According to r2SCAN, half-Heusler TiRhSb has a static dielectric constant of 25.7.

According to r2SCAN+rVV10 and HSE06, C12H8MnN4S2 in C2/c, monoclinic has a static dielectric constant of 4.9.

According to r2SCAN and r2SCAN+rVV10, Rb2P2S6 in Immm, orthorhombic has a static dielectric constant of 5.9.

According to r2SCAN and r2SCAN+rVV10, Ba2ZnSbP in P21/m, monoclinic has a static dielectric constant of 18.0.

At the r2SCAN level, Ag2Sc2HfS6 in P-31m, trigonal shows a static dielectric constant of 23.1.

According to r2SCAN and r2SCAN+rVV10, AuScTe2 in P-421m, tetragonal has a static dielectric constant of 24.4.

At the r2SCAN level, Sr3Mo2N6 in Imm2 shows a static dielectric constant of 16.3.

At the r2SCAN and r2SCAN+rVV10 level, SbSeI in Pnma shows a static dielectric constant of 62.3.